Calculated properties

DFT-LDA run on (110) AlGaIn2Se6 surface (C2/c), 8.7-Å-thick slab (remark: doubtful: it includes the strain energy of another functional's geometry) finished: surface energy σ = 0.44 J/m^2
r2SCAN meta-GGA run on Ra2LaOsO6 (Fm-3m), (110) surface, 6.1 Å film (remark: not the ground state) finished: surface energy σ = 1.18 J/m^2
DFT-LDA run on Na2ScO6I (R-3), (11-20) surface, 5.5 Å film (remark: doubtful: it includes the strain energy of another functional's geometry) finished: surface energy σ = 1.35 J/m^2
DFT-LDA run on (010) Ga2PdBa2 surface (C2/m), 8.6-Å-thick slab (remark: doubtful: it includes the strain energy of another functional's geometry) finished: surface energy σ = 0.86 J/m^2
GGA-PBEsol run on (010) SnAu5Y6 surface (Cmmm), 22.8-Å-thick slab finished: surface energy σ = 1.05 J/m^2
PET-OMAD-S (machine-learned potential) run on (11-20) BiCaKI6 surface (P312), 3.9-Å-thick slab finished: surface energy σ = 0.16 J/m^2
HSE06 hybrid DFT run on Ag2HgGeS2Te2 (Fmm2), (110) surface, 9.0 Å film (remark: doubtful: it includes the strain energy of another functional's geometry) finished: surface energy σ = 0.21 J/m^2
DFT-LDA run on (110) Al2GeSe surface (I-42d), 10.1-Å-thick slab (remark: doubtful: it includes the strain energy of another functional's geometry) finished: surface energy σ = 0.78 J/m^2
SevenNet-0 (machine-learned potential) run on (10-10) ordered Hg0.5Zn0.5O surface (R-3m), 4.6-Å-thick slab finished: surface energy σ = 0.71 J/m^2
vdW-DF-cx run on Mg3Ir2CuIn3 (P-62m), (10-10) surface, 13.2 Å film (remark: doubtful: it includes the strain energy of another functional's geometry) finished: surface energy σ = 1.58 J/m^2
DFT-LDA run on (100) RhRuBaP2 surface (I-4m2), 7.9-Å-thick slab (remark: doubtful: it includes the strain energy of another functional's geometry) finished: surface energy σ = 1.57 J/m^2
WC run on (010) MoTi5C6 surface (C2/m), 9.1-Å-thick slab (remark: doubtful: it includes the strain energy of another functional's geometry) finished: surface energy σ = 3.82 J/m^2